Computed values

Formula, System, Theory, Remark, Result
gaseous Mo(CO)2(PF3)⁺, "doublet, cation of: dicarbonyl(trifluorophosphine)molybdenum", ωB97X-D3(BJ), -, Hirshfeld charge on the Mo atom 0.68 e; Hirshfeld charge on each carbonyl ligand 0.06 e; Hirshfeld charge on the trifluorophosphine ligand 0.20 e; Hirshfeld spin population on the Mo atom 0.78; Hirshfeld spin population on each carbonyl ligand 0.09; Hirshfeld spin population on the trifluorophosphine ligand 0.05
gaseous Te(OH)(OEt), name: ethoxo(hydroxo)tellurium, binary-encounter-Bethe (BEB) theory on Hartree-Fock orbitals with an ωB97M-V threshold, not checked against measurements, total electron-impact ionization cross section at 10 eV 0.469 Å²; total electron-impact ionization cross section at 12 eV 1.01 Å²; total electron-impact ionization cross section at 15 eV 2.18 Å²; total electron-impact ionization cross section at 20 eV 4.80 Å²; total electron-impact ionization cross section at 30 eV 8.79 Å²; total electron-impact ionization cross section at 50 eV 12.1 Å²